DFT results

We ran DFT-r2SCAN on La2Fe2Si2N (C2/m) and found that its mean spins with what they induce (Fe) is 2.07 μB.